Calculated properties

According to DFT-HSE06, a (100)-oriented tetragonal MnSr2O3Cl surface [P4/nmm] (9.6 Å thick layer) has a largest spin moment on one atom of 3.503 μB.